Calculated properties

When an O atom (bonded to 1 In and 2 Ga; 2.97 Å from the defect) at an O vacancy holding one H (charge -1; as H on metal; the missing O was bonded to 3 In; nearest metals In at 2.0 Å, In at 2.2 Å, In at 2.3 Å, Ga at 3.2 Å and Zn at 3.6 Å) in a-InGaZnO4 at a low density of 4.75 g/cm³ is calculated with DFT-r2SCAN (remark: not checked against measurements; a learned potential made the glass; it may ionize in a larger cell; metals trap two of the electrons, and in HSE06 such forms are almost never as stable as charge +1; without the cell's charged background, about 0.2 eV higher per unit of positive charge; with the core hole its sign may differ), the initial-state O 1s core-level shift (CLS) from the mean O binding energy in the defect-free film is 0.08 eV and the initial-state O 1s core-level shift (CLS) from the same atom's binding energy in the pristine structure is -0.37 eV.